Computed values

Within r2SCAN+D3(BJ), WMoS2Te2 (Cm, #8) is found to have an E_form of -0.55 eV per atom.
Within RPBE, ScGa2Al3N6 (C2/m, #12) (remark: doubtful: it includes the strain energy of another functional's geometry) is found to have an E_form of -0.89 eV per atom.
Sr2ZrTiO6 (P4/mmm, #123) was studied in MACE-MPA-0 (machine-learned potential), where its E_form equals -3.31 eV per atom.
Within PET-OMAD-S (machine-learned potential), IrCuAl2 (P4/mmm, #123) is found to have an E_form of -0.57 eV per atom.